First-principles data

BEEF-vdW on rescaled rev-vdW-DF2 geometries gives Ti in place of one Mo atom 1.7 Å below the Si-terminated hexagonal MoSi2(10-11) surface (remark: the same calculation in rev-vdW-DF2 missed its lab check on pure metals) a ΔE_sub (Ti from Ti(s), Mo to Mo(s)) of -0.43 eV and a segregation energy ΔE_seg referenced to a like site 4.6 Å beneath the surface (negative values favour this site) of -0.18 eV.
HISS predicts that Cl_i defect in amorphous In-Zn oxide, cation ratio In:Zn = 1:5 (at a site where it rests at charge -1 as a chloride ion, with Cl bonded to Zn at 2.44 Å, Zn at 2.59 Å, In at 2.72 Å, Zn at 2.78 Å, Fermi level at the conduction band minimum, against ½Cl2) (remark: a learned potential made the glass; not checked against measurements; one site in one model) has a defect formation energy E^f[X^q] for q = -1 of -0.61 eV.
DFT (r2SCAN) predicts that an In atom (bonded to 5 O and 1 H; to 5 O without the defect; 1.97 Å from the defect) at interstitial H (charge -1; as H on metal; nearest metals Ga at 1.8 Å, In at 2.0 Å, Ga at 2.9 Å, In at 2.9 Å and In at 3.0 Å) in glassy InGaZnO₄ (remark: not checked against measurements; a learned potential made the glass; usually not the lowest form at this charge; without the cell's charged background, about 0.2 eV higher per unit of positive charge; with the core hole its sign may differ) has an initial-state In 1s core-level binding energy shift relative to the In average in the defect-free film of 0.02 eV and an In 1s binding energy shift without final-state effects, relative to the same atom in the absence of the defect of -0.39 eV.
DFT (r2SCAN) predicts that wz-AlN:Ca,Zr with 16.7% Ca and 16.7% Zr as percentages of all cation sites ((0001) film at -3% biaxial strain, one quasi-random Al32Ca8Zr8N48 cell, single domain) (remark: not checked against measurements) has an elastic constant C11 of 281 GPa, an elastic constant C12 of 140 GPa, an elastic constant C13 of 122 GPa, an elastic constant C33 of 283 GPa and an elastic constant C44 of 60 GPa.
r2SCAN+rVV10 gives SF₆ adsorbate on a bare m-HfO₂(1̄11) slab (coverage 0.76 per nm², intact) a total Bader charge summed over the adsorbate atoms, net of nuclear charge of -0.03 e and a change in vacuum level on adsorption of -0.35 eV.
RPBE predicts that C at the coincidence interface of Cu(111) with Al-terminated wurtzite AlN(0001) (one solute atom per 0.72 nm², matched at 13:9 surface cells, rotated by 13.9°, AlN strained by -2.2% and -2.2%) (remark: not checked against measurements; an idealized interface, with no sites tried inside the AlN) has a segregation energy at the most stable site, relative to an interstitial site in bulk Cu (negative = favorable segregation) of -0.62 eV.
RPBE//rev-vdW-DF2 gives Nb(CH₃)₂(a) → Nb(CH₃)(a) + CH₃(a) at the Si-terminated NbSi₂(101̄2) surface (remark: a bond is so stretched that an adsorbate may be little more than its pieces; the top lies below the separated reactants or products) an activation energy from the adsorbed reactant of -0.06 eV.
transition-state theory on HSE06-D3(BJ)//r2SCAN+rVV10 gives the reaction O-H* + RuO4 → O-RuO3(OH)* on dehydrated amorphous SiO₂ with 1.4 free OH groups per nm² and strained, exposed Si atoms (1.45 nm² cell, gas at 10 Pa) (remark: r2SCAN+rVV10 missed its lab check on sticking probabilities; its electronic state is in doubt; one patch of a glass that a learned potential made; the product can fall back, so it assumes a further step that takes 1 s; the slab has a lower form; with estimated vibrations) a log10(net TOF / s⁻¹) at 150 °C, without competing reactions of -20.1, a log10(net TOF / s⁻¹) at 250 °C, without competing reactions of -18.8, a log10(net TOF / s⁻¹) at 350 °C, without competing reactions of -17.8 and a log10(net TOF / s⁻¹) at 450 °C, without competing reactions of -17.1.